{"formula": "fluorine-terminated silicon (110) with one Si-F bond per top-layer atom", "case": "etch step (*Si)SiF3 → *SiF + SiF2(g) (SiF2 leaving; once the site has reacted with 2 F2), 1.25 nm² cell", "xc": "r2SCAN+rVV10", "change in the slab's outward dipole per simulation cell on going from the unreacted surface to the saddle point [e Å]": 0.09, "charge q on the reacting F at the TS geometry by Hirshfeld partitioning [e]": -0.19}
{"formula": "α-cristobalite SiO2(101) surface with 4.9 single silanols/nm²", "case": "etch step (*O)3Hf(OH) + HCl(g) → (*O)3HfCl + H2O(g) (HCl replacing OH; Hf in place of the reacting Si atom), 1.63 nm² cell", "xc": "r2SCAN+rVV10", "remark": "the saddle covers only a later part of the step", "change in the slab's outward dipole per simulation cell on going from the unreacted surface to the saddle point [e Å]": -0.12}